DFT results

With r²SCAN+rVV10, we obtain for MeSH adsorbed on W(110), with half a layer of O in threefold hollows (2×1) (coverage 0.88 per nm², reacted: split into CH3S (on W) and H (on W), 1 S-H bond opened) (remark: not checked against measurements; other products may be lower) a reactive adsorption energy from the gas (negative if exothermic) of -2.48 eV.

With HSE06-D3//r²SCAN+rVV10, we obtain for Hf(NEt2)4 adsorbed on hydroxylated monoclinic HfO2(-111), with 2.3 terminal OH and 2.3 bridging OH per nm² (coverage 0.57 per nm², reacted: HfC16H41N4 (with H from the surface, on O)) (remark: not checked against measurements; other products may be lower) a reactive adsorption energy from the gas (negative if exothermic) of -2.42 eV.

With r²SCAN+rVV10, we obtain for F2 adsorbate on a clean RuAl(110) substrate (coverage 1.00 per nm², reacted: split into 2 × F (on Al and Ru), 1 F-F bond opened) (remark: this method missed its lab check) a reactive adsorption energy from the gas (negative if exothermic) of -7.61 eV.

Calculations on AlMe2Cl adsorbed on hydroxylated wurtzite ZnO(0001), with 5.6 bridging OH per nm² (coverage 0.92 per nm², reacted: split into AlC2H6 (on O) and Cl (on Zn), 1 Al-Cl bond opened) with r²SCAN+rVV10 (remark: not checked against measurements; the slab has an unscreened polarization field; counts from the monomer, though the vapour can be largely dimers; other products may be lower) yield a reactive adsorption energy from the gas (negative if exothermic) of -3.97 eV.